Simulation summary

CCSD(T)//PBE0-D3(BJ) run on the gas-phase reaction Al(NHtBu)3 → Al(NH2)(NHtBu)2 + Me2C=CH2 (remark: not checked against measurements) finished: activation enthalpy at 298 K (one step) = 280.3 kJ/mol
PBE0-D3(BJ)//ωB97X-D3(BJ) run on gas-phase ion-pair formation e⁻ + Al(EtCp)Me → Al(EtCp)⁺ + CH3⁻ + e⁻ (remark: not checked against measurements) finished: thermochemical threshold energy at 0 K = 8.48 eV
harmonic transition-state theory on RPBE//rev-vdW-DF2 run on reaction Mo(CH3NCH2)(N(CH3)2)* → Mo(N(CH3)2)* + CH3NCH2* on Mo/N-terminated β-Mo2N(001) (remark: the saddle has no imaginary mode on a rigid slab) finished: log10 of the forward rate constant in s⁻¹ (200 °C) = -1.3, log10 of the forward rate constant in s⁻¹ (300 °C) = 1.2, log10 of the forward rate constant in s⁻¹ (400 °C) = 3.1, log10 of the backward rate constant in s⁻¹ (300 °C, per site at unit coverages) = 7.2
r²SCAN-D4//PBE0-D3(BJ) run on gas-phase reaction ZnMe2(SMe2) → ZnMe2 + Me2S (remark: not checked against measurements) finished: bond dissociation enthalpy at 298 K = 25.6 kJ/mol